La2MnRh2 (Immm) by r²SCAN -> second-order elastic constant C11 124 GPa, second-order elastic constant C12 61.9 GPa, second-order elastic constant C13 74.7 GPa, second-order elastic constant C22 127 GPa, second-order elastic constant C23 49.2 GPa, second-order elastic constant C33 126 GPa
Ti₄CrSe₈ (No. 12) by r²SCAN -> second-order elastic constant C11 66.6 GPa, second-order elastic constant C12 24.6 GPa, second-order elastic constant C13 22.6 GPa, second-order elastic constant C22 125 GPa, second-order elastic constant C23 29.7 GPa, second-order elastic constant C33 127 GPa
VNb₄Ti (No. 2) by r²SCAN -> second-order elastic constant C11 176 GPa, second-order elastic constant C12 114 GPa, second-order elastic constant C13 99.5 GPa, second-order elastic constant C22 194 GPa, second-order elastic constant C23 125 GPa, second-order elastic constant C33 171 GPa
IrGaFeO₆ (No. 163) by r²SCAN+U -> second-order elastic constant C11 351 GPa, second-order elastic constant C12 155 GPa, second-order elastic constant C13 129 GPa, second-order elastic constant C33 233 GPa, second-order elastic constant C44 95.0 GPa, second-order elastic constant C15 -12.2 GPa
IrMn₅ (No. 12) by r²SCAN -> second-order elastic constant C46 -2.3 GPa
Y4CBiSb (Cmcm) by r²SCAN+rVV10 -> second-order elastic constant C11 124 GPa, second-order elastic constant C12 47.4 GPa, second-order elastic constant C13 32.7 GPa, second-order elastic constant C22 144 GPa, second-order elastic constant C23 47.5 GPa, second-order elastic constant C33 123 GPa
gaspéite (NiCO₃) by r²SCAN+U -> second-order elastic constant C11 311 GPa, second-order elastic constant C12 107 GPa, second-order elastic constant C13 87.5 GPa, second-order elastic constant C33 178 GPa, second-order elastic constant C44 67.2 GPa, second-order elastic constant C14 22.5 GPa
Mo₆W₅Zr (No. 71) by r²SCAN -> second-order elastic constant C44 109 GPa, second-order elastic constant C55 163 GPa, second-order elastic constant C66 107 GPa